{"compound": "Pb2Rb2Se3", "space_group": "C2/c", "method": "r²SCAN+rVV10", "computed smallest direct band-gap energy Eg,dir [eV]": 1.31}
{"compound": "Li7NbO6", "space_group": "P1", "method": "DFT-HSE06", "computed smallest direct band-gap energy Eg,dir [eV]": 5.62}
{"compound": "RbKCO3", "space_group": "C2/c", "method": "DFT-HSE06", "computed smallest direct band-gap energy Eg,dir [eV]": 5.45, "computed Eg^SOC [eV]": 5.45, "crystal density [g/cc]": 3.01, "formation energy with respect to competing phases [meV atom⁻¹]": -5}
{"compound": "InGa2AlO6", "space_group": "P21/m", "method": "DFT-HSE06", "computed smallest direct band-gap energy Eg,dir [eV]": 3.99}